Computed values

DFT-r2SCAN run on Ti3Zn (Pm-3m) finished: formation energy = -0.11 eV per atom
DFT-r2SCAN run on A-site-ordered perovskite YCu3Fe4O12 finished: largest atomic moment = 3.35 μB, magnetisation = 0.84 T, size of the spin polarisation at Fermi level = 83 %, lead of parallel spins over the best other order = 17 meV per magnetic atom